Calculated properties

Formula; Space group; Case; measured; Method; Remark; Result
LuNi2B2C; I4/mmm; (100) surface, 5.1 Å film; -; PBE; doubtful: it includes the strain energy of another functional's geometry; specific surface energy 2.30 J/m²
W2MoReSe7S; -; free-standing 2D crystal; -; MACE-MPA-0 (machine-learned potential); -; ΔE_mix vs. isostructural 2D W2MoReS8 and 2D W2MoReSe8 5.531 meV per atom
fcc Ni (111) surface; -; 16.2 Å thick film; work function = 5.22 eV (fcc, single crystal, (111) face, thermionic emission); PBE; -; workfunction 5.03 eV
NaYS2 (11-20) surface; R-3m, No. 166; 8.0 Å thick film; -; optB88-vdW; doubtful: it includes the strain energy of another functional's geometry; specific surface energy 0.99 J/m²
Y2PCl3; P4/mmm, No. 123; Ge-for-P substitution, on 1 of 4 sublattice sites; -; LDA; doubtful: it includes the strain energy of another functional's geometry; substitution energy E_sub 1.38 eV
HfTa2C3; I4/mmm, No. 139; Zr-for-Hf substitution, on 1 of 5 sublattice sites; -; r2SCAN; -; substitution energy E_sub 0.29 eV
BN (110) surface; F-43m, No. 216; 3.8 Å thick film; -; PBE; -; VBM depth below vacuum 6.23 eV
hexagonal ZrRuP; -; -; a = 6.459, c = 3.778 Å (Fe2P type, 298 K); r2SCAN; -; "a-axis lattice constant 6.449 Å; length of lattice vector c 3.805 Å"
ScAg2Al; Fm-3m, No. 225; neutral vacancy on the Ag sublattice, vs. pure elements, 32 atoms/cell; -; PBEsol; -; defect formation energy 1.00 eV
orthorhombic Ni2Si (100) surface; -; 7.4 Å thick film; -; PET-OMAD-S (machine-learned potential); -; specific surface energy 2.06 J/m²
VN; P6_3/mmc, No. 194; S-for-N substitution, with 25% sulfur; -; LDA; -; density of states within about 0.4 eV of the Fermi energy 0.643 states/eV per atom
Ga4AsPSb2; Pm, No. 6; Si-for-P substitution, on 1 of 4 sublattice sites; -; PBE; -; substitution energy E_sub 1.04 eV